Simulation summary

a rearranged form of amorphous Si3N4 with F and NH, after adsorbing 1.7 HF per nm², 1.16 nm² cell / r2SCAN+rVV10 (remark: a rebuilt layer, which a real surface needn't reach; from a provisional projection; one patch of a glass that a learned potential made) / mean ICOHP of the intact back bonds to N before the modification (surface Si bonded to 1 F of the added atoms): -7.91 eV / mean ICOHP of the intact back bonds to N after the modification (surface Si bonded to 1 F of the added atoms): -8.31 eV
wurtzite BeO (P63mc), Nb on Be's site / hybrid DFT (HSE06) / distance from the Nb atom to its nearest neighbour, O (charge -3): 2.05 Å / displacement of the Nb atom from the lattice site (charge -3): 0.61 Å / distance from the Nb atom to its nearest neighbour, O (charge -4): 2.08 Å / displacement of the Nb atom from the lattice site (charge -4): 0.63 Å
the reaction Co(tmeda)(CH3)Cl* → Co(tmeda)Cl* + CH3* on Co(0001), tmeda: tetramethylethylenediamine / RPBE//rev-vdW-DF2 (remark: only an estimate, as no saddle converged) / activation barrier from the adsorbed reactant: 0.88 eV
amorphous phase of Al2SiO5, reaction Al-O + HCl → Al-Cl + H-O of one molecule with one Al-O bond, local geometry of one bond selected for a low transition state: length 1.92 Å, Al–O–Al angles involving it 124° and 127°, 5 O nearest neighbours at the attacked Al, 3 Al at the leaving O / PBE0-D3(BJ) on r2SCAN+rVV10 geometries (remark: not checked against measurements; a learned potential made the glass; the search is unsure in glasses with a metal) / energy of the molecule beside the bond before it reacts (relative to the free gas and the empty glass): -0.61 eV
amorphous In-Ga-Zn-O (In:Ga:Zn = 4:2:3), O atom (bonded to 3 In and 1 Ga; 3.40 Å from the defect) at an O vacancy with one H 3.4 Å away (charge -1; as H on metal; the missing O was bonded to 1 In, 1 Ga and 2 Zn; the metals nearest to the vacant site are In at 1.4 Å, In at 2.1 Å, In at 2.1 Å, Zn at 3.0 Å and Ga at 3.4 Å) / DFT (r2SCAN) (remark: such values missed their lab check; a learned potential made the glass; metals trap two of the electrons, and in HSE06 such forms are almost never as stable as charge +1; the sign means little, as η is near 1) / quadrupole coupling C_Q of ¹⁷O: -1.45 MHz / field-gradient asymmetry η: 0.90
gas-phase oxidative addition Rh(EtCp)(CO) + HI → RhH(EtCp)I(CO) / ωB97X-D3(BJ) / reaction entropy at 298 K and 1 bar: -162.4 J/(mol K) / zero-point contribution to the reaction enthalpy: 15.2 kJ/mol
indium gallium oxide (amorphous, 1 In per 2 Ga), In atom (bonded to 6 O; 3.92 Å from the defect) at interstitial H (charge +1; as a hydroxyl; nearest metals In at 2.5 Å, In at 2.5 Å, In at 2.7 Å, Ga at 2.7 Å and Ga at 2.7 Å) / DFT (r2SCAN) (remark: not checked against measurements; a learned potential made the glass; without the cell's charged background, about 0.2 eV higher per unit of positive charge; with the core hole its sign may differ) / initial-state In 1s binding-energy shift (relative to its element's mean in the defect-free film): -0.43 eV / initial-state In 1s binding-energy shift (relative to the same atom without the defect): 0.05 eV
aqueous [Zr(C4H5NO4)(OH)2(H2O)2], distorted pentagonal bipyramidal, singlet, ligand bound by 1 amine N and 2 carboxyl O; ligand, in any protonation state: L-aspartate / ωB97M-V/SMD//B3LYP-D4 with no outer waters / HOMO energy: -10.162 eV / LUMO energy (may be a diffuse state): 0.605 eV / continuum solvation energy: -247.8 kJ/mol / dipole moment: 17.86 D
amorphous In-Ga-Zn-O (In:Ga:Zn = 2:1:1), O atom (neighbours In at 2.09 Å (which has 5 O), In at 2.13 Å (4 O), In at 2.29 Å (6 O), In at 2.30 Å (6 O); 2.55 Å from the defect) at an O vacancy (charge +2; the missing O was bonded to 3 In; nearest metals In at 2.2 Å, In at 2.5 Å, Ga at 2.7 Å, Zn at 2.7 Å and Zn at 2.8 Å) / LAK with a full core hole on r2SCAN geometries (remark: such values missed their lab check; a learned potential made the glass; includes a lasting rearrangement of the glass) / shift of the onset of the O K-edge absorption (relative to the same atom without the defect): -0.39 eV / shift of the centroid of the O K-edge absorption (relative to the same atom without the defect): -0.11 eV
monoclinic HfO2 (P21/c), Ba on Hf's site next to W on Hf's site, charge +1, spin 1/2, about C1 symmetry, nucleus: Hf with 7 O at 2.00 to 2.79 Å, 2.79 Å from the atom with the most spin / PBEsol on HSE06 geometries (remark: a lower, rearranged state exists) / net spin on the atom (in its Voronoi cell): -0.005 electrons
free-standing (001) slab of monoclinic (P21/c) Hf0.5Zr0.5O2 with 6 cation layers, 2×1 cell with Hf and Zr in alternating planes, unpassivated surfaces, 1 Sr replacing Hf and 1 O vacancy per 53-Å² cell, dopants in the outer cation layer at the side with the lower vacuum level before doping / PBEsol on r2SCAN+rVV10 geometries (remark: not checked against measurements; includes a lasting rearrangement of the host) / solution energy (taking up rock-salt SrO and giving off monoclinic HfO2): -1.363 eV per Sr / change on doping in the vacuum-level step (face with the higher vacuum level before doping minus face with the lower vacuum level before doping): 1.26 eV
isolated ZnO(110) slab of 10 cation planes built from the B1 (Fm-3m) phase, 3 adsorbed HF per face in a 2×2 cell (51 Å²) / one-shot HSE06 on r2SCAN+rVV10 orbitals and geometries (remark: not checked against measurements; sensitive to the arrangement of H; the k-mesh can miss a band edge) / ionisation energy (mean of both faces): 7.05 eV / electron affinity (mean of both faces): 3.96 eV / calculated band gap (counting any surface states): 3.1 eV